Q: What does r²SCAN+rVV10 give for Hf2OSe3 [P-3m1]?
A: The E_f is -2.08 eV/atom.

Q: What does r²SCAN+U give for CoAs2O4 [P42/mbc]?
A: The E_f is -1.36 eV/atom.

Task: estimate the r2SCAN result for GdZnGe [P63/mmc].
Answer: E_f -0.74 eV/atom

Task: estimate the HSE06+D3 result for BiBO3 [P2/c].
Answer: E_f -1.87 eV/atom

Q: What does r2SCAN give for Y3Cu2BeAl3 [P-62m]?
A: The E_f is -0.43 eV/atom.

Task: estimate the r2SCAN result for LiCeNi4As4 [Pmma].
Answer: E_f -0.63 eV/atom

Task: estimate the r2SCAN result for Ba2TaMoO6 [P4/mmm].
Answer: E_f -2.93 eV/atom

Task: estimate the PBE result for Li2Mn5F12 [C2/m].
Answer: E_f -2.41 eV/atom

Task: estimate the r2SCAN result for LaNb2VO6 [P1].
Answer: E_f -2.93 eV/atom

Task: estimate the r²SCAN+rVV10 result for TlSnF3 [R-3].
Answer: E_f -2.24 eV/atom

Task: estimate the r2SCAN result for Na4TiO4 [P-1].
Answer: E_f -2.31 eV/atom

Q: What does PBE give for Li2BeAl [F-43m]?
A: The E_f is -0.03 eV/atom.